{"formula": "LaBiO4", "sg": "C2/c", "case": "element: O", "xc": "r²SCAN", "energy of a vacancy of O in a face [eV]": 0.15}
{"formula": "LaCu2Si", "sg": "P63/mmc", "case": "(11-24) surface", "xc": "r²SCAN", "work function [eV]": 3.51}